DFT results

KPdSn (space group C2/m, #12) by r2SCAN meta-GGA -> number of electrons in occupied 3p states per K atom 6.0, normalized first moment of the occupied K 3p projected density of states about E_F -15.30 eV, number of electrons in occupied 4d states per Pd atom 9.4, normalized first moment of the occupied Pd 4d projected density of states about E_F -3.00 eV, number of electrons in occupied 5s states per Sn atom 1.6, normalized first moment of the occupied Sn 5s projected density of states about E_F -7.25 eV
Y₂PdGa (space group Amm2, #38) by r2SCAN meta-GGA -> 400–700 nm absorption cross section per volume of a sphere in water in the small-particle limit 26 μm²/μm³, 700–1350 nm absorption cross section per volume of a sphere in water in the small-particle limit 6.3 μm²/μm³